{"compound": "Ni1 Rb1 Se2", "space_group": "I-4m2", "method": "HSE06", "density of states within about 0.2 eV of the Fermi level [states/eV per atom]": 0.478, "mean Fermi velocity [10⁵ m/s]": 4.107, "shear modulus (Hill average) [GPa]": 18.74, "Young's modulus (Hill average) [GPa]": 47.09, "elastic constant C11 [GPa]": 93.24, "elastic constant C12 [GPa]": 16.88}
{"compound": "Ge2 Mn1 Se4", "space_group": "R-3m", "system": "at 3 GPa", "method": "HSE06", "density of states within about 0.2 eV of the Fermi level [states/eV per atom]": 0.278, "spin polarisation near the Fermi level [%]": 34.48, "largest spin moment on one atom [μB]": 4.210}
{"compound": "CuIr3", "space_group": "Cmmm", "method": "PBEsol", "density of states within about 0.2 eV of the Fermi level [states/eV per atom]": 1.568, "mean Fermi velocity [10⁵ m/s]": 3.086, "shear modulus (Hill average) [GPa]": 144.5, "Young's modulus (Hill average) [GPa]": 377.4, "Drude plasma energy (mean over directions) [eV]": 6.999, "resistivity times mean free path, ρλ (mean over directions) [10⁻¹⁶ Ω m²]": 4.919}
{"compound": "Pd3 Rh1", "space_group": "Pm-3m", "method": "r2SCAN+D3(BJ)-ATM", "density of states within about 0.2 eV of the Fermi level [states/eV per atom]": 1.722, "Drude plasma energy (mean over directions) [eV]": 7.498, "resistivity times mean free path, ρλ (mean over directions) [10⁻¹⁶ Ω m²]": 4.307}
{"compound": "Cu1 Mg3 Pd2", "space_group": "P4/mmm", "method": "rSCAN", "density of states within about 0.2 eV of the Fermi level [states/eV per atom]": 0.332}
{"compound": "Si3 Sn1", "space_group": "P-3m1", "system": "lattice parameters set to GeSi3 values", "method": "PBEsol", "density of states within about 0.2 eV of the Fermi level [states/eV per atom]": 0.143}
{"compound": "YZrIn", "space_group": "P63/mmc", "method": "rev-vdW-DF2", "density of states within about 0.2 eV of the Fermi level [states/eV per atom]": 1.481}
{"compound": "B1 Ir1 Ni2 Zn1", "space_group": "P4/mmm", "method": "HSE06", "density of states within about 0.2 eV of the Fermi level [states/eV per atom]": 0.121, "shear modulus (Hill average) [GPa]": 88.48, "Young's modulus (Hill average) [GPa]": 232.3, "elastic constant C11 [GPa]": 369.5, "elastic constant C12 [GPa]": 95.17, "elastic constant C13 [GPa]": 106.9}
{"compound": "Mo2 Ni1 Pt1", "space_group": "P4/mmm", "method": "LDA", "remark": "doubtful", "density of states within about 0.2 eV of the Fermi level [states/eV per atom]": 0.890, "mean Fermi velocity [10⁵ m/s]": 3.220}
{"compound": "Hg1 Pb1 Sn2 Te4", "space_group": "P2/m", "method": "r2SCAN", "density of states within about 0.2 eV of the Fermi level [states/eV per atom]": 0.308}
{"compound": "Ag1 Au1 Ni2", "space_group": "Fm-3m", "system": "lattice parameters set to Ni2AuSn values", "method": "PBEsol", "density of states within about 0.2 eV of the Fermi level [states/eV per atom]": 1.485, "mean Fermi velocity [10⁵ m/s]": 1.771, "spin polarisation near the Fermi level [%]": -53.93, "largest spin moment on one atom [μB]": 0.240}
{"compound": "C4 Mo1 Si2 V1", "space_group": "P3m1", "method": "WC", "density of states within about 0.2 eV of the Fermi level [states/eV per atom]": 0.474}
{"compound": "Au5 Sr1", "space_group": "F-43m", "method": "r2SCAN+rVV10", "remark": "doubtful", "density of states within about 0.2 eV of the Fermi level [states/eV per atom]": 0.339}
{"compound": "Ni2 Ti1", "space_group": "Cmcm", "system": "+2% uniaxial deformation along [010], cell otherwise fixed", "method": "LDA", "remark": "doubtful: the average over energy may be far from the value at the Fermi level itself, and can even change the other way", "density of states within about 0.2 eV of the Fermi level [states/eV per atom]": 0.907}
{"compound": "Al1 Cu1 Ir1 Pd1", "space_group": "F-43m", "system": "-0.5% uniaxial deformation along [110]", "method": "HSE06", "density of states within about 0.2 eV of the Fermi level [states/eV per atom]": 0.270, "mean Fermi velocity [10⁵ m/s]": 7.397, "energy relative to the unstrained cell [meV/atom]": 0.252, "uniaxial stress, positive in tension [GPa]": -1.152}
{"compound": "C40 VSi2", "space_group": "P6422", "method": "HSE06", "density of states within about 0.2 eV of the Fermi level [states/eV per atom]": 0.360}